First-principles data

SrHfCd4Sb4 (space group P2/m) was studied in PBEsol, where its Cd–neighbour distance averaged over the 6 closest atoms equals 3.018 Å.

Within PBEsol, ZnCdSe2O6 (space group P2_1/c) is found to have a Cd–neighbour distance averaged over the 6 closest atoms of 2.336 Å and a Zn–neighbour distance averaged over the 6 closest atoms of 2.133 Å.